Simulation summary

With PBE+D3(BJ), we obtain for a sheet of TaSnSe4 (P2/m) (4 layers) a Fermi-level density of states of 0.459 states/eV per atom.
With PBE, we obtain for the (0001) surface of RuCo2 (P-3m1) (6.1 Å film) (remark: not the ground state) a Fermi-level density of states of 1.345 states/eV per atom, a DOS spin polarization near E_F of -23.29 % and a largest local spin magnetic moment μ_spin of 1.316 Bohr magnetons.
With PBEsol, we obtain for the (100) surface of MnP-type NiSi (Pnma) (10.2 Å film) a Fermi-level density of states of 0.493 states/eV per atom.
Calculations on an orthorhombic AsGaNi2(100) slab (Pmn21) (film 10.4 angstroms in thickness) with vdW-DF2 yield a Fermi-level density of states of 0.504 states/eV per atom.
With PBEsol, we obtain for the (001) surface of CoB (Pnma) (7.8 Å film) a Fermi-level density of states of 0.651 states/eV per atom.
With LDA, we obtain for a (001)-oriented film of Ag2Pd (thickness ≈ 9 Å, indexed as {110} in the underlying cubic cell, Li substituted for the outermost Ag) a Fermi-level density of states of 0.255 states/eV per atom.
Calculations on a tetragonal CoGa2Ru(110) slab (P4/mmm) (film 4.1 angstroms in thickness) with LDA yield a Fermi-level density of states of 1.734 states/eV per atom.
With r²SCAN, we obtain for a rhombohedral C2NbSi(11-20) slab (R3m) (film 9.6 angstroms in thickness) a Fermi-level density of states of 0.286 states/eV per atom.